DFT results

Q: What does r2SCAN meta-GGA give for Zn2SnO4 [P4122]?
A: The energy barrier for small-polaron hopping of holes is 0.04 eV.